Simulation summary

## Hf$_{2}$Ni$_{2}$Au [P4/mbm], -1% (100) biaxial strain
PBEsol results
DOS within ~0.2 eV of E$_{F}$: 0.525 states/eV per atom
E(ε) − E(0): 2.725 meV atom⁻¹
average of the two in-plane principal stresses (tension taken as positive): -2.943 GPa

## Fe$_{6}$PtNi [Fm$\bar{3}$m]
BEEF-vdW results
DOS within ~0.2 eV of E$_{F}$: 1.087 states/eV per atom
spin polarization near E$_{F}$: -61.46 %
maximum local spin moment: 2.587 μ_B

## ZrMnGe [P-62m], spins up-up-down
MS-PBEl results
DOS within ~0.2 eV of E$_{F}$: 0.910 states/eV per atom
spin polarization near E$_{F}$: 2.23 %
maximum local spin moment: 3.296 μ_B

## Ni$_{4}$In$_{5}$ [I4/mmm]
LDA results
DOS within ~0.2 eV of E$_{F}$: 0.587 states/eV per atom